Computed values

Task: estimate the r2SCAN meta-GGA result for ScIn2N3 [Cmc21].
Answer: density 5.784 g/cm³, mean distance to the nearest neighbour 2.127 Å, lattice constant a 3.543 Å, lattice constant b 18.31 Å, lattice constant c 5.605 Å and mean distance from the In site to its 4 nearest neighbours 2.162 Å

Task: estimate the r2SCAN meta-GGA result for CdMg₄S₂Se₃ [R3m].
Answer: density 3.347 g/cm³, mean distance to the nearest neighbour 2.507 Å, lattice constant a 4.155 Å, lattice constant c 50.83 Å and mean distance from the Mg site to its 4 nearest neighbours 2.536 Å

Q: What does r2SCAN meta-GGA give for Nb4N2SnS [P-6m2]?
A: The density is 7.738 g/cm³, the mean distance to the nearest neighbour is 2.335 Å, the lattice constant a is 3.344 Å, the lattice constant c is 12.20 Å and the mean distance from the N site to its 6 nearest neighbours is 2.183 Å.

Q: What does r2SCAN meta-GGA give for Pd₂In₃ [P-3m1] (uniaxial [0001] strain of +1.2%)?
A: The density is 9.229 g/cm³, the mean distance to the nearest neighbour is 2.764 Å, the longest distance from In to its first shell of neighbours is 3.296 Å and the mean transverse strain is -0.382 %.

Task: estimate the r2SCAN meta-GGA result for Rb₂NaLi₃H₆ [C2].
Answer: density 2.110 g/cm³, mean distance to the nearest neighbour 2.149 Å, lattice constant a 5.757 Å, lattice constant b 10.49 Å, lattice constant c 5.758 Å and β of the conventional cell 92.31 °

Task: estimate the r2SCAN meta-GGA result for elemental barium-I (-1.5% (001) biaxial strain).
Answer: density 3.555 g/cm³, mean distance to the nearest neighbour 4.369 Å, shortest distance from Ba to its first shell of neighbours 4.369 Å, longest distance from Ba to its first shell of neighbours 4.369 Å and strain normal to the (001) plane 1.506 %
In the lab, unstrained Ba (Im-3m) shows a density of 3.62 g/cm³ (298 K).

Q: What does r2SCAN meta-GGA give for L12-ordered CoPt₃ (-1.5% (001) biaxial strain)?
A: The density is 18.70 g/cm³, the mean distance to the nearest neighbour is 2.696 Å, the shortest distance from Co to its first shell of neighbours is 2.696 Å, the longest distance from Co to its first shell of neighbours is 2.740 Å and the strain normal to the (001) plane is 1.689 %.

Task: estimate the HSE06 hybrid DFT result for K₂ScO₆Cl [Fm-3m].
Answer: density 3.861 g/cm³, mean distance to the nearest neighbour 1.919 Å, lattice constant a 7.595 Å and mean distance from the K site to its 3 nearest neighbours 2.695 Å

Q: What does r2SCAN meta-GGA give for W₂NbSb [P4₂/mmc]?
A: The density is 14.12 g/cm³, the mean distance to the nearest neighbour is 2.642 Å, the lattice constant a is 5.158 Å, the lattice constant c is 5.149 Å and the mean distance from the W site to its 14 nearest neighbours is 2.994 Å.

Q: What does r2SCAN meta-GGA give for Au₅Pd [P4/mmm]?
A: The density is 17.68 g/cm³, the mean distance to the nearest neighbour is 2.857 Å, the lattice constant a is 2.925 Å, the lattice constant c is 11.98 Å and the mean distance from the Pd site to its 12 nearest neighbours is 2.846 Å.

Task: estimate the r2SCAN meta-GGA result for KAg₂Cu₃P₂ [R-3m].
Answer: density 5.568 g/cm³, mean distance to the nearest neighbour 2.559 Å, lattice constant a 4.880 Å, lattice constant c 22.01 Å and mean distance from the Ag site to its 14 nearest neighbours 3.090 Å

Task: estimate the r2SCAN meta-GGA result for Ga₂Al₂PSb₃ [Pmm2].
Answer: density 4.577 g/cm³, mean distance to the nearest neighbour 2.519 Å, lattice constant a 4.233 Å, lattice constant b 8.473 Å, lattice constant c 5.965 Å and mean distance from the Sb site to its 4 nearest neighbours 2.647 Å